crystal & symmetry & system & method & result \\
\hline
YMnFeO$_{5}$ & Pbam, #55 & - & r²SCAN+U & energy of formation -2.55 eV/atom \\
Lu$_{2}$CO & P4/mmm, #123 & - & r2SCAN meta-GGA & net moment 0.00 μB/atom \\
Be$_{3}$Si$_{2}$O$_{7}$ & R32, #155 & temperature: 300 & Boltzmann equation in r²SCAN & mean lattice thermal conductivity in r2SCAN at 300 K 15.2 W/(m K); lattice thermal conductivity in its worst direction at 300 K by the Boltzmann equation in r2SCAN 11.67 W/(m K); ratio of the best direction's lattice thermal conductivity to the worst's at 300 K by the Boltzmann equation in r2SCAN 1.92; mean width of the phonons, as a share of their frequency, at 300 K by the Boltzmann equation in r2SCAN 1.70 %; share of the lattice thermal conductivity that is tunnelling between modes at 300 K by the Boltzmann equation in r2SCAN 4.00 % \\
Sm5Mg14Bi5 & P4/mmm & - & r2SCAN meta-GGA & energy of formation -0.45 eV/atom \\
TlBi2Te3 & P-3m1 & - & r²SCAN+rVV10 & plasma frequency along a 4.35 eV; plasma frequency along b 4.35 eV; plasma frequency along c 2.72 eV; highest plasma frequency of any direction 4.35 eV \\
(NH$_{4}$)$_{6}$Zn$_{6}$RhF$_{21}$ & R$\bar{3}$, #148 & - & r²SCAN+rVV10 & shear modulus 39 GPa; Young's modulus 101 GPa \\
Sb2SeS2 & Pnma & carriers: electrons & HSE06 hybrid DFT & least vertical distance from the electrons' band to the next, near its edge, in HSE06, up to 5 eV 0.00 eV; limited density-of-states mass of the electrons in HSE06 1.03 mₑ \\
Ba$_{2}$GeAs$_{2}$P$_{2}$ & I2$_{1}$2$_{1}$2$_{1}$, #24 & temperature: 600, carriers: electrons, doping: 19 & r2SCAN meta-GGA & mobility of electrons at 600 K by AMSET along the second-best axis 5 cm²/(V s); share of polar phonons in the pure crystal's scattering of electrons at 600 K 96 %; rate at which polar phonons scatter electrons in the pure crystal at 600 K 251.7 per ps; mobility with 10¹⁹ electrons per cm³ at 600 K by AMSET 5 cm²/(V s); conductivity with 10¹⁹ electrons per cm³ at 600 K by AMSET 9 S/cm; peak power factor with electrons at 600 K by AMSET along the best axis 17.9 μW/(cm K²) \\